DFT results

Task: estimate the LAK ΔSCF on r2SCAN geometries result for a Zr atom (bonded to 5 O at 2.08 to 2.18 Å, 1 F at 2.24 Å and 1 N at 2.73 Å; bonded to the added F; 2.7 Å into the amorphous ZrO2 from the electrode's outer plane) at F on O's site (1.9 Å into the amorphous ZrO2 from the electrode's outer plane) in a stack of amorphous ZrO2 between TiN(001) electrodes with 5.2 more O per nm² (remark: atoms' shifts narrowly missed their lab check; one small model of the interface; a final state screened by an electron from the metal, up to 1 eV under the poorly screened one; the oxide's binding energies are probably too high).
Answer: Zr 3d core-level shift relative to the free ZrF4 molecule (solid BE from EF, molecular BE from E_vac) -8.69 eV